Simulation summary

Task: estimate the PET-OMat-S (machine-learned potential) result for In6GaAlN8 (P3m1) (-4.5% strain along the [0001] axis, no transverse cell relaxation).
Answer: elastic strain energy 22.84 meV/atom and axial stress under uniaxial loading (tensile positive) -11.12 GPa

Q: What does MACE-MPA-0 (machine-learned potential) give for GeWO5 (Pmma) (+1.5% uniaxial deformation along [100])?
A: The elastic strain energy is 1.753 meV/atom and the axial stress under uniaxial loading (tensile positive) is 3.267 GPa.

Q: What does non-SCC DFTB+LJ (tight binding) give for a sheet of MoS2 (+0.5% uniaxial strain in its plane, at right angles to a shortest lattice vector)?
A: The elastic strain energy is 0.337 meV/atom and the uniaxial stress as force per unit width (positive for tension) is 0.709 N/m.

Q: What does MACE-MPA-0 (machine-learned potential) give for a two-dimensional crystal of HfSnS2Se2 (+1.5% uniaxial strain along the shortest lattice vector, other dimensions fixed)?
A: The elastic strain energy is 1.868 meV/atom and the uniaxial stress as force per unit width (positive for tension) is 0.951 N/m.

Q: What does PET-OMat-S (machine-learned potential) give for RuCo (P3m1) ((0001) biaxial strain, ε = -2%)?
A: The elastic strain energy is 15.18 meV/atom and the half-trace of the in-plane stress tensor (compression negative) is -10.48 GPa.

Task: estimate the PET-MAD-S 1.6 (machine-learned potential) result for Ba2ZrTiO6 (Amm2) (-1% uniaxial deformation along [100]).
Answer: elastic strain energy 1.095 meV/atom and axial stress under uniaxial loading (tensile positive) -2.452 GPa

Q: What does WC give for Zn2ScAl3O8 (R-3m) ((0001) biaxial strain, ε = +0.8%)?
A: The elastic strain energy is 1.517 meV/atom and the half-trace of the in-plane stress tensor (compression negative) is 2.950 GPa.

Task: estimate the PBE+D3 result for aluminium antimonate (AlSbO4) (P3_121) ((0001) biaxial strain, ε = +3%).
Answer: elastic strain energy 4.005 meV/atom and half-trace of the in-plane stress tensor (compression negative) 1.388 GPa